r²SCAN+D3(BJ)-ATM+SOC gives AgAu$_2$InMg$_2$Y$_3$ (Amm2, orthorhombic) (remark: doubtful: it includes the strain energy of another functional's geometry) a heat of formation of -0.70 eV per atom. DFT-r2SCAN predicts that Ga substituting for Sn (11-fold site) in Sr3Sn5 (Cmcm) (1 in 20) has a N(E) within ~0.4 eV of E$_F$ of 0.384 states/eV per atom. DFT-PBEsol predicts that a neutral Al-site vacancy (next to 1 As and 3 Sb) in Al$_2$AsIn$_2$Sb$_3$ (P3m1, trigonal) (32-atom simulation cell) (remark: doubtful: the moment doesn't fit the electron count, so bands are partly filled on this k-mesh) has a total spin moment m$_s$ of the cell of 0.509 Bohr magnetons and a largest local magnetic moment (spin contribution) of 0.059 Bohr magnetons. DFT-r2SCAN gives As$_3$PSn$_2$Zn$_2$ (C2, monoclinic) a lattice parameter along the a axis of 13.00 angstrom, a length of lattice vector b of 5.821 angstrom and a cell length c of 5.809 angstrom.